| compound | space group | case | theory | result |
|---|---|---|---|---|
| trigonal Y3GeS2 | P-3m1 | - | r²SCAN+rVV10 | atomic volume 22.6 Å³ per atom |
| orthorhombic KCu2NbS4 | Ama2 | - | r²SCAN, without spin-orbit coupling, over all directions | effective mass of electrons 2.43 m_e |
| rhombohedral Ce2NiRh3(11-20) | R-3m | - | DFT-r2SCAN | WF 3.55 eV |
| tetragonal CrCd4In7Sn4As16 | I-4 | - | r²SCAN+rVV10 | calculated density 5.59 g cm⁻³; energy above the convex hull of competing phases 41 meV/atom; energy of cohesion 3.06 eV atom⁻¹; D(EF) 0.08 per eV per atom |
| cubic UNi4In | F-43m | H_i | DFT-r2SCAN | binding energy of a single interstitial H atom 0.00 eV; relaxation volume of one H interstitial 4.6 Å^3; Δμ_tot of the cell upon incorporation of a single H atom 0.00 μ_B |
| cubic perovskite LiEuH3 | - | - | DFT-r2SCAN | net spin moment 1.40 μB per atom |
| rhombohedral Fe4Co8Ga3Ge | R-3m | - | DFT-r2SCAN | ΔEf -0.25 eV atom⁻¹ |
| orthorhombic FeB2 | Pnma | - | DFT-HSE06 | calculated Eg^dir 1.41 eV |
| LuSF | R-3m | - | DFT-r2SCAN | modulus of elasticity in shear 44 GPa; Young's modulus E 113 GPa |
| CuInW2O8 | C2/c | - | DD-r²SCANH with spin-orbit coupling | calculated band gap 1.60 eV |
| orthorhombic LiMg6Ga | Amm2 | - | DFT-r2SCAN | calculated density 2.21 g cm⁻³; energy above the convex hull of competing phases 51 meV/atom; energy of cohesion 1.89 eV atom⁻¹; D(EF) 0.32 per eV per atom |
| trigonal LiRu15B24 | P3m1 | - | DFT-r2SCAN | atomic volume 9.3 Å³ per atom |
| Ba3Fe3N5 | P-1 | - | DFT-r2SCAN | modulus of elasticity in shear 34 GPa; Young's modulus E 88 GPa |
| monoclinic Ag8Bi7MoF32 | C2/m | - | Slack's formula on r²SCAN's elastic constants | Slack-model lattice thermal conductivity κL at room temperature 0.4 W/(m K) |
| tetragonal Fe4CoSiB2 | I4/mcm | - | DFT-r2SCAN | ΔEf -0.23 eV atom⁻¹ |
| rhombohedral ThSc2Fe9 | R-3m | - | DFT-r2SCAN | ΔEf -0.08 eV atom⁻¹ |